Simulation summary

Q: What does MS2 give for a 2D form of Ge2CrMoTe6?
A: The conduction band minimum below the vacuum level is 4.89 eV.

Task: estimate the HSE06@PBE result for the (010) SnGe2Te3 surface (Cm) (thickness t = 6.4 Å).
Answer: conduction band minimum below the vacuum level 3.92 eV

Task: estimate the rev-vdW-DF2 result for a sheet of GeSb2Te4 (R3m) (1 layer) (remark: doubtful).
Answer: conduction band minimum below the vacuum level 4.37 eV

Experimentally, Ta2O5 (phase not stated) has an electron affinity of 3.3 eV.
Task: estimate the HSE06@PBE result for the (010) surface of Ta2O5 (Cmmm) (13.1 Å film).
Answer: conduction band minimum below the vacuum level 4.08 eV

Q: What does LDA give for the (11-20) MgZnO2 surface (P3m1) (thickness t = 8.2 Å)?
A: The conduction band minimum below the vacuum level is 4.12 eV.

Q: What does LAK give for the (11-20) layered LCO surface (R-3m) (thickness t = 5.6 Å)?
A: The conduction band minimum below the vacuum level is 4.26 eV.

Q: What does r2SCAN+D3(BJ) give for the (100) GaAl2NP2 surface (I-4m2) (thickness t = 7.3 Å)?
A: The conduction band minimum below the vacuum level is 3.94 eV.

Q: What does PBE give for the (100) alpha-cristobalite-like carbon dioxide surface (P4_12_12) (thickness t = 4.1 Å)?
A: The conduction band minimum below the vacuum level is 3.37 eV.